Calculated properties

We ran PET-MAD-S 1.6 (machine-learned potential) on Sr₂Mg₄CuAu (Amm2) (1 + 1 superlattice) and found that its bulk modulus K is 36 GPa.

When TaNbV₂Cr₂ (P4̄m2) (2 + 2 superlattice) is calculated with SevenNet-l3i5 (machine-learned potential), the bulk modulus K is 214 GPa.

When ordered In₀.₅Ga₀.₅As (P3m1) (2 + 2 superlattice) is calculated with MACE-MPA-0+D3(BJ) (machine-learned potential), the bulk modulus K is 59 GPa.

When LaYC4 (P4/mmm) (1 + 1 superlattice) is calculated with PET-OMat-S (machine-learned potential), the bulk modulus K is 99 GPa.

When Fe₂Co₄ZnSi (P4/mmm) (1 + 1 superlattice) is calculated with MACE-MPA-0 (machine-learned potential), the bulk modulus K is 215 GPa.

When Ti2Ni3CuGa2 (P3m1) is calculated with PET-OMat-S (machine-learned potential), the bulk modulus K is 146 GPa.

When BaCa₂Mg (P4mm) is calculated with r2SCAN meta-GGA, the bulk modulus K is 16 GPa.

When Zr₃Ru₂Ir (P4/mmm) is calculated with DFT (PBEsol), the bulk modulus K is 203 GPa.

We ran EAM (force field) on Pt3Cu2 (R-3m) and found that its bulk modulus K is 183 GPa.

We ran PET-OMat-S (machine-learned potential) on VCrB2 (C2/m) (2 + 2 superlattice) and found that its bulk modulus K is 266 GPa.

We ran PET-OMat-S (machine-learned potential) on WRh (Pmma) and found that its bulk modulus K is 274 GPa.

When TiMnV₄Mo₂ (Pmmn) (2 + 2 superlattice) is calculated with PET-OMat-S (machine-learned potential), the bulk modulus K is 184 GPa.

We ran MACE-MPA-0 (machine-learned potential) on Ni₃Pd₃Sn₂ (P2₁/m) (2 + 2 superlattice) and found that its bulk modulus K is 144 GPa.

When ScInTe₂ (P6̄m2) (2 + 2 superlattice) is calculated with PET-OMat-S (machine-learned potential), the bulk modulus K is 14 GPa.

We ran MACE-MPA-0 (machine-learned potential) on Hf4IrNi2Zn (R-3m) and found that its bulk modulus K is 145 GPa.

When wurtzite SiC is calculated with DFT (PBEsol), the bulk modulus K is 222 GPa. Experimentally, SiC (cubic, F-43m) has a bulk modulus of 225 GPa.

We ran vdW-DF2 on C15 TaV₂ (Fd3̄m) and found that its bulk modulus K is 182 GPa. In the lab, TaV2 (Fd-3m) shows a bulk modulus of 200 GPa (C15, at low temperatures).

We ran PET-OMat-S (machine-learned potential) on Ni₆MnBi (R3̄m) (2 + 2 superlattice) and found that its bulk modulus K is 154 GPa.

When Fe₃Co₃Ni₂ (P2/m) (1 + 1 superlattice) is calculated with EAM (force field), the bulk modulus K is 151 GPa.

When Mo₃WTe₂S₂Se₄ (Pm) (2 + 2 superlattice) is calculated with MACE-MPA-0+D3(BJ) (machine-learned potential), the bulk modulus K is 55 GPa.

When NiPtAu₂Ag₄ (Pc) (2 + 2 superlattice) is calculated with MACE-MPA-0 (machine-learned potential), the bulk modulus K is 113 GPa.

When Zr8TeSe2S (Cm) (1 + 1 superlattice) is calculated with SevenNet-0 (machine-learned potential), the bulk modulus K is 112 GPa.

When L12 PtCo₃ is calculated with EAM (force field), the bulk modulus K is 193 GPa.

When LaRuGe (P4/nmm) is calculated with MACE-MPA-0 (machine-learned potential), the bulk modulus K is 60 GPa.

We ran PET-OMAD-S (machine-learned potential) on Hf₂CuPd (P2₁/m) (2 + 2 superlattice) and found that its bulk modulus K is 134 GPa.

We ran PET-OMAD-S (machine-learned potential) on LaAlTeSe (Pm) (1 + 1 superlattice) and found that its bulk modulus K is 53 GPa.

When PdCuIn₂Bi (P3m1) is calculated with MACE-MPA-0 (machine-learned potential), the bulk modulus K is 64 GPa.

When wurtzite GaP (P63mc) is calculated with HSE06 hybrid DFT, the bulk modulus K is 89 GPa. In the lab, GaP (zincblende, F-43m) shows a bulk modulus of 88.7 GPa.

We ran PET-OMAD-S (machine-learned potential) on MoAsP (Pmc21) (1 + 1 superlattice) and found that its bulk modulus K is 163 GPa.

When TaPd3 (Pmmn) is calculated with MACE-MPA-0 (machine-learned potential), the bulk modulus K is 200 GPa.

When ordered Mg₀.₅Zn₀.₅S (P3m1) (2 + 2 superlattice) is calculated with HSE06 hybrid DFT, the bulk modulus K is 66 GPa.

When FeCo₂Ir₂ZnGa₂ (P4/mmm) (2 + 2 superlattice) is calculated with DFT-LDA, the bulk modulus K is 246 GPa.